Simulation summary

gaseous HfCl3(NiPr2), name: trichloro(diisopropylamido)hafnium by binary-encounter-Bethe (BEB) theory on G0W0 levels//ωB97X-D3(BJ) (remark: not checked against measurements) → total electron impact ionisation cross-section at 10 eV 0.125 Å², total electron impact ionisation cross-section at 12 eV 0.572 Å², total electron impact ionisation cross-section at 15 eV 4.31 Å², total electron impact ionisation cross-section at 20 eV 12.3 Å², total electron impact ionisation cross-section at 30 eV 23.3 Å², total electron impact ionisation cross-section at 50 eV 32.0 Å²
gaseous FeCpH, name: (cyclopentadienyl)hydridoiron by binary-encounter-Bethe (BEB) theory on Hartree-Fock orbitals with an ωB97M-V threshold (remark: not checked against measurements) → total electron impact ionisation cross-section at 10 eV 0.346 Å²
gaseous RuI(CO)3, name: tricarbonyliodoruthenium by binary-encounter-Bethe (BEB) theory on G0W0 levels//ωB97X-D3(BJ) (remark: not checked against measurements) → total electron impact ionisation cross-section at 10 eV 0.634 Å², total electron impact ionisation cross-section at 12 eV 2.32 Å², total electron impact ionisation cross-section at 15 eV 4.72 Å², total electron impact ionisation cross-section at 20 eV 8.54 Å², total electron impact ionisation cross-section at 30 eV 14.5 Å², total electron impact ionisation cross-section at 50 eV 19.0 Å²
gaseous AsH2Me, name: methylarsine by binary-encounter-Bethe (BEB) theory on G0W0 levels//ωB97X-D3(BJ) (remark: not checked against measurements) → total electron impact ionisation cross-section at 10 eV 0.0614 Å², total electron impact ionisation cross-section at 12 eV 0.474 Å², total electron impact ionisation cross-section at 15 eV 1.60 Å², total electron impact ionisation cross-section at 20 eV 3.67 Å², total electron impact ionisation cross-section at 30 eV 6.38 Å², total electron impact ionisation cross-section at 50 eV 8.14 Å²
gaseous Sn(acac)2, name: bis(acetylacetonato)tin by binary-encounter-Bethe (BEB) theory on Hartree-Fock orbitals with an ωB97M-V threshold (remark: not checked against measurements) → total electron impact ionisation cross-section at 10 eV 0.812 Å², total electron impact ionisation cross-section at 12 eV 2.02 Å²
gaseous PtHMe3, name: hydridotrimethylplatinum by binary-encounter-Bethe (BEB) theory on G0W0 levels//ωB97X-D3(BJ) (remark: not checked against measurements) → total electron impact ionisation cross-section at 10 eV 0.363 Å², total electron impact ionisation cross-section at 12 eV 1.30 Å², total electron impact ionisation cross-section at 15 eV 3.43 Å², total electron impact ionisation cross-section at 20 eV 7.66 Å², total electron impact ionisation cross-section at 30 eV 13.2 Å², total electron impact ionisation cross-section at 50 eV 17.3 Å²
gaseous IrH(PF3)3, name: hydridotris(trifluorophosphine)iridium by binary-encounter-Bethe (BEB) theory on G0W0 levels//ωB97X-D3(BJ) (remark: not checked against measurements) → total electron impact ionisation cross-section at 10 eV 0.242 Å², total electron impact ionisation cross-section at 12 eV 1.09 Å², total electron impact ionisation cross-section at 15 eV 2.68 Å², total electron impact ionisation cross-section at 20 eV 6.10 Å², total electron impact ionisation cross-section at 30 eV 13.4 Å², total electron impact ionisation cross-section at 50 eV 20.8 Å²
gaseous WF3, name: tungsten trifluoride by binary-encounter-Bethe (BEB) theory on G0W0 levels//ωB97X-D3(BJ) (remark: not checked against measurements; a ground state's spin is unsure) → total electron impact ionisation cross-section at 10 eV 0.105 Å², total electron impact ionisation cross-section at 12 eV 0.456 Å², total electron impact ionisation cross-section at 15 eV 0.933 Å², total electron impact ionisation cross-section at 20 eV 2.43 Å², total electron impact ionisation cross-section at 30 eV 4.92 Å², total electron impact ionisation cross-section at 50 eV 7.28 Å²
gaseous Zr(vinyl)4, name: tetravinylzirconium by binary-encounter-Bethe (BEB) theory on G0W0 levels//ωB97X-D3(BJ) (remark: not checked against measurements) → total electron impact ionisation cross-section at 10 eV 0.298 Å², total electron impact ionisation cross-section at 12 eV 2.44 Å², total electron impact ionisation cross-section at 15 eV 5.91 Å², total electron impact ionisation cross-section at 20 eV 12.0 Å², total electron impact ionisation cross-section at 30 eV 20.2 Å², total electron impact ionisation cross-section at 50 eV 26.3 Å²
gaseous AsCl2, name: arsenic dichloride by binary-encounter-Bethe (BEB) theory on G0W0 levels//ωB97X-D3(BJ) (remark: not checked against measurements) → total electron impact ionisation cross-section at 10 eV 0.125 Å², total electron impact ionisation cross-section at 12 eV 0.423 Å², total electron impact ionisation cross-section at 15 eV 1.96 Å², total electron impact ionisation cross-section at 20 eV 4.69 Å², total electron impact ionisation cross-section at 30 eV 8.16 Å², total electron impact ionisation cross-section at 50 eV 10.6 Å²
gaseous MoEtCl3, name: trichloro(ethyl)molybdenum by binary-encounter-Bethe (BEB) theory on G0W0 levels//ωB97X-D3(BJ) (remark: not checked against measurements) → total electron impact ionisation cross-section at 10 eV 0.171 Å², total electron impact ionisation cross-section at 12 eV 0.613 Å², total electron impact ionisation cross-section at 15 eV 3.26 Å², total electron impact ionisation cross-section at 20 eV 8.52 Å², total electron impact ionisation cross-section at 30 eV 15.4 Å², total electron impact ionisation cross-section at 50 eV 20.6 Å²
gaseous HfCpMe3, name: (cyclopentadienyl)trimethylhafnium by binary-encounter-Bethe (BEB) theory on G0W0 levels//ωB97X-D3(BJ) (remark: not checked against measurements) → total electron impact ionisation cross-section at 10 eV 0.440 Å², total electron impact ionisation cross-section at 12 eV 2.03 Å², total electron impact ionisation cross-section at 15 eV 5.25 Å², total electron impact ionisation cross-section at 20 eV 11.4 Å², total electron impact ionisation cross-section at 30 eV 19.9 Å², total electron impact ionisation cross-section at 50 eV 26.2 Å²
gaseous ReO2Cl, name: chlorodioxorhenium by binary-encounter-Bethe (BEB) theory on G0W0 levels//ωB97X-D3(BJ) (remark: not checked against measurements) → total electron impact ionisation cross-section at 10 eV 0.0344 Å², total electron impact ionisation cross-section at 12 eV 0.282 Å², total electron impact ionisation cross-section at 15 eV 1.11 Å², total electron impact ionisation cross-section at 20 eV 3.49 Å², total electron impact ionisation cross-section at 30 eV 6.82 Å², total electron impact ionisation cross-section at 50 eV 9.79 Å²
gaseous RuH2(CO), name: carbonyldihydridoruthenium by binary-encounter-Bethe (BEB) theory on G0W0 levels//ωB97X-D3(BJ) (remark: not checked against measurements) → total electron impact ionisation cross-section at 10 eV 0.335 Å², total electron impact ionisation cross-section at 12 eV 1.10 Å², total electron impact ionisation cross-section at 15 eV 2.56 Å², total electron impact ionisation cross-section at 20 eV 4.99 Å², total electron impact ionisation cross-section at 30 eV 8.09 Å², total electron impact ionisation cross-section at 50 eV 10.4 Å²
gaseous SiMe(NEt2), name: (diethylamido)(methyl)silicon by binary-encounter-Bethe (BEB) theory on G0W0 levels//ωB97X-D3(BJ) (remark: not checked against measurements) → total electron impact ionisation cross-section at 10 eV 0.691 Å², total electron impact ionisation cross-section at 12 eV 1.58 Å², total electron impact ionisation cross-section at 15 eV 3.73 Å², total electron impact ionisation cross-section at 20 eV 8.58 Å², total electron impact ionisation cross-section at 30 eV 15.4 Å², total electron impact ionisation cross-section at 50 eV 20.5 Å²
gaseous GaCl(NH3), name: amminechlorogallium by binary-encounter-Bethe (BEB) theory on G0W0 levels//ωB97X-D3(BJ) (remark: not checked against measurements) → total electron impact ionisation cross-section at 10 eV 0.273 Å², total electron impact ionisation cross-section at 12 eV 1.09 Å², total electron impact ionisation cross-section at 15 eV 2.72 Å², total electron impact ionisation cross-section at 20 eV 5.10 Å², total electron impact ionisation cross-section at 30 eV 8.11 Å², total electron impact ionisation cross-section at 50 eV 10.4 Å²
gaseous Zn(SMe)2, name: bis(methanethiolato)zinc by binary-encounter-Bethe (BEB) theory on G0W0 levels//ωB97X-D3(BJ) (remark: not checked against measurements) → total electron impact ionisation cross-section at 10 eV 0.387 Å², total electron impact ionisation cross-section at 12 eV 1.64 Å², total electron impact ionisation cross-section at 15 eV 3.80 Å², total electron impact ionisation cross-section at 20 eV 7.70 Å², total electron impact ionisation cross-section at 30 eV 13.0 Å², total electron impact ionisation cross-section at 50 eV 16.9 Å²
gaseous Ru(OAc)2, name: bis(acetato)ruthenium by binary-encounter-Bethe (BEB) theory on G0W0 levels//ωB97X-D3(BJ) (remark: not checked against measurements) → total electron impact ionisation cross-section at 10 eV 0.291 Å², total electron impact ionisation cross-section at 12 eV 1.05 Å², total electron impact ionisation cross-section at 15 eV 3.02 Å², total electron impact ionisation cross-section at 20 eV 7.38 Å², total electron impact ionisation cross-section at 30 eV 14.0 Å², total electron impact ionisation cross-section at 50 eV 20.0 Å²
gaseous SnCl2I, name: dichloroiodotin by binary-encounter-Bethe (BEB) theory on G0W0 levels//ωB97X-D3(BJ) (remark: not checked against measurements) → total electron impact ionisation cross-section at 10 eV 0.0758 Å², total electron impact ionisation cross-section at 12 eV 0.890 Å², total electron impact ionisation cross-section at 15 eV 3.71 Å², total electron impact ionisation cross-section at 20 eV 7.94 Å², total electron impact ionisation cross-section at 30 eV 13.0 Å², total electron impact ionisation cross-section at 50 eV 16.1 Å²
gaseous B(NHMe)3, name: tris(methylamino)borane by binary-encounter-Bethe (BEB) theory on G0W0 levels//ωB97X-D3(BJ) (remark: not checked against measurements) → total electron impact ionisation cross-section at 10 eV 0.486 Å², total electron impact ionisation cross-section at 12 eV 1.26 Å², total electron impact ionisation cross-section at 15 eV 2.89 Å², total electron impact ionisation cross-section at 20 eV 7.01 Å², total electron impact ionisation cross-section at 30 eV 13.1 Å², total electron impact ionisation cross-section at 50 eV 18.1 Å²